Simulation summary

wurtzite AlN with oxygen substituted on 6.25% of anion sites and a compensating cation-vacancy concentration of 2.08% of cation sites, stress-free, Al47N45O3 cell, uniform polarization reversal through the layered hexagonal structure by GGA-PBEsol (remark: not checked against measurements) → polarization reversal barrier 176.5 meV per formula unit, total energy change on polarization reversal with the dopant configuration frozen 0.0 meV per formula unit
wurtzite-type Zn0.67Mg0.33O containing Y at 8.33% of cation sites and charge-balancing cation vacancies at 4.17% of cation sites, stress-free, one quasi-random Zn26Mg16Y4O48 cell, uniform polarization reversal through the layered hexagonal structure by GGA-PBEsol (remark: not checked against measurements; includes an atom's hop to another site) → polarization reversal barrier 52.3 meV per formula unit, total energy change on polarization reversal with the dopant configuration frozen 1.4 meV per formula unit
Pca2₁ HfO2 with Y on 12.5% and Ta on 12.5% of the cation sites, stress-free, one quasi-random Hf24Y4Ta4O64 cell, uniform polarization reversal through the tetragonal structure by r²SCAN (remark: not checked against measurements) → polarization reversal barrier 54.2 meV per formula unit, total energy change on polarization reversal with the dopant configuration frozen -2.5 meV per formula unit, half the switched polarization along c 50.8 μC/cm2
polar o-Hf0.5Zr0.5O2 with 6.25% of the cations replaced by Al and 1.56% of the O sites left vacant as compensation, (111) film at +1% biaxial strain, one quasi-random Hf15Zr15Al2O63 cell, uniform polarization reversal through the tetragonal structure by HSE06 on r2SCAN+rVV10 geometries (remark: not checked against measurements; the tetragonal structure is distorted) → polarization reversal barrier 43.8 meV per formula unit